Calculations on R-Nb2O5 in C2/m (+2.4% strain along the [001] axis, no transverse cell relaxation) with LDA yield a hole conductivity effective mass (directional harmonic mean) of 2.001 m_0, an elastic strain energy of 6.410 meV/atom and a uniaxial stress (+ tensile, − compressive) of 6.044 GPa.

With SevenNet-0 (machine-learned potential), we obtain for PbReF6 in R-3m a lowest optical phonon frequency at Γ (imaginary shown as negative) of -71.71 cm^-1.